DFT results

We ran SevenNet-l3i5 (machine-learned potential) on tetragonal Al₄CuPt in #123 and found that its volume per atom is 17 Å^3/atom.

When trigonal AgNaCl₂ in #164 ((0001) in-plane biaxial strain of -0.75%) is calculated with GLLB-SC, the effective mass of electrons is 0.47 m_e.

We ran GGA-PBEsol on orthorhombic Ga₂Mo₂HfSc in #38 and found that its volume per atom is 17 Å^3/atom.

When a 2D sheet of MoSeTe (strained +1% along both in-plane axes) is calculated with HSE06@PBE (remark: doubtful), the E_vac − E_CBM is 3.8 eV.

We ran PBEsol+D3 on monoclinic Al₃Ga₂InP₆ in #8 (+1.6% [001] uniaxial strain, lateral dimensions fixed) and found that its mh* (harmonic average over directions) is 0.276 m_e.

We ran LAK on Li3Al2Bi2 in C2/m (on the lattice of Li3Al2Sb2) and found that its density of states within about 0.2 eV of the Fermi energy is 0.234 states/eV per atom.

We ran GGA-PBEsol on BaPbZr2O6 in P4/mmm (at 6 GPa) and found that its volume per atom is 14 Å^3/atom.

When orthorhombic Zn₂CdMgO₄ in #25 ((100) in-plane biaxial strain of -2%) is calculated with HSE06@PBE, the theoretical lowest direct band-gap energy E_dir is 2.493 eV.

When Al2CO in Ima2 is calculated with PBE+D4 (remark: doubtful: it includes the strain energy of another functional's geometry), the relative energy E_rel (reference: R3m ordering) is -68.60 meV atom⁻¹.

We ran GGA-PBEsol on a 2D sheet of BiScSb₂Te₆ (strained +0.5% along both in-plane axes) and found that its E_strained − E_unstrained is 0.340 meV atom⁻¹ and its mean in-plane 2D stress (positive = tensile) is 0.350 N/m.

When cubic tungsten triselenide in #221 is calculated with WC, the ΔEf is 0.2 eV atom⁻¹.

We ran GGA-PBEsol on titanium(IV) oxide-B ((001) in-plane biaxial strain of -1%) and found that its E_strained − E_unstrained is 3.006 meV atom⁻¹ and its average in-plane stress (σxx + σyy)/2 (tensile > 0) is -3.742 GPa.

When monoclinic ordered GeS₀.₂Te₀.₈ in #8 ((001) in-plane biaxial strain of +1.2%) is calculated with GW (G0W0@PBE), the theoretical VBM–CBM gap is 0.5 eV.

We ran vdW-DF-cx on rhombohedral Ta₂LiNaO₆ in #155 (+1.5% axial strain in the [1-100] direction) and found that its theoretical VBM–CBM gap is 2.9 eV.

When rhombohedral Nb₃VN₄ in #166 (under an applied pressure of 5 GPa) is calculated with GGA-PBEsol, the theoretical VBM–CBM gap is 0.0 eV.

We ran r²SCAN+SOC on rocksalt lead monosulfide (strained +2.4% in shear between [001] and [110]) and found that its E_strained − E_unstrained is 0.959 meV atom⁻¹ and its σ_shear is 0.460 GPa.